First-principles data

wz-ZnS with a cation-site Ca concentration of 25%, relaxed lattice parameters and positions (zero stress), one Zn36Ca12S48 SQS, no configurational averaging | r²SCAN+rVV10 (remark: not checked against measurements) | ε_⊥^S (static, E ⊥ c) 8.99 | static dielectric constant along c at fixed strain 10.31 | ε∞ (E ⊥ c) 5.05 | ε_∞,∥ 5.14
sodium- and indium-codoped wurtzite ZnO, with 25% and 25% of cation sites occupied, respectively, relaxed lattice parameters and positions (zero stress), one Zn24Na12In12O48 SQS, no configurational averaging | r2SCAN (remark: not checked against measurements) | ε_⊥^S (static, E ⊥ c) 12.06 | static dielectric constant along c at fixed strain 12.84
wurtzite GaN with Li on 8.33% of the cation sites and Ti on 16.7% of the cation sites, stress-free, one quasi-random Ga36Ti8Li4N48 cell | r²SCAN+rVV10 (remark: not checked against measurements) | ε_⊥^S (static, E ⊥ c) 11.03 | static dielectric constant along c at fixed strain 12.47
wurtzite GaN with P on 8.33% of the anion sites, stress-free, Ga48P4N44 cell | HSE06 (remark: not checked against measurements) | ε_⊥^S (static, E ⊥ c) 9.82 | static dielectric constant along c at fixed strain 11.09
wurtzite ZnO with Sc on 8.33% of the cation sites and compensating vacancies on 4.17% of the cation sites, stress-free, one quasi-random Zn42Sc4O48 cell | r²SCAN+rVV10 (remark: not checked against measurements) | ε_⊥^S (static, E ⊥ c) 8.49 | static dielectric constant along c at fixed strain 12.41
magnesium- and hafnium-codoped wurtzite GaN, with 16.7% and 16.7% of cation sites occupied, respectively, (0001) film, 0% epitaxial strain, one Ga32Mg8Hf8N48 SQS supercell | r2SCAN (remark: not checked against measurements) | ε_⊥^S (static, E ⊥ c) 10.22 | static dielectric constant along c at fixed strain 12.34
Ca-doped wurtzite GaN with 18.8% cation substitution and compensating N vacancies on 6.25% of N sites, relaxed lattice parameters and positions (zero stress), one Ga39Ca9N45 SQS, no configurational averaging | HSE06 (remark: not checked against measurements) | ε_⊥^S (static, E ⊥ c) 10.58 | static dielectric constant along c at fixed strain 11.66
wz-GaN with a cation-site Nd concentration of 33.3%, relaxed lattice parameters and positions (zero stress), one Ga32Nd16N48 SQS, no configurational averaging | HSE06 (remark: not checked against measurements) | ε_⊥^S (static, E ⊥ c) 12.83 | static dielectric constant along c at fixed strain 16.32
wurtzite ZnO with Ga on 12.5% of the cation sites and compensating vacancies on 6.25% of the cation sites, stress-free, one quasi-random Zn39Ga6O48 cell | LDA (remark: not checked against measurements) | ε_⊥^S (static, E ⊥ c) 9.06 | static dielectric constant along c at fixed strain 10.24